hydroxylated monoclinic HfO2(-111) surface (2.3 terminal OH/nm², 2.3 bridging OH/nm²), C atom (in a molecule with no bond to the surface; bonded to 3 H and C; one of 2 alike) of intact adsorbed Ru(EtCp)2, at a coverage of 0.76/nm²
functional: HSE06 ΔSCF on r2SCAN+rVV10 geometries
remark: its lab check passed, but had no case like this
C 1s binding energy (referenced to the vacuum level of the adsorbate-free surface, calibrated to one measured line): 289.85 eV

amorphous SiO2 with 4.1 OH per nm², band of the symmetric Ru-C stretch of CH bonded to two C and Ru (mixed with the Ru-O stretch of OH bonded to Ru and Si; one mode per cell) at the reacting site before the step O-H* + O-Ru(C5H5)* → (O)2Ru* + CpH (earlier: RuCp2 binds at O-H and loses Cp as CpH), 1.5 nm² cell
functional: r2SCAN+rVV10
remark: such values missed their lab check in r2SCAN+rVV10; one small patch, and a learned potential made the glass; less sure, as it couples to atoms that were held
harmonic vibrational frequency: 403 cm⁻¹
harmonic freq. (deuterated, H → D): 379 cm⁻¹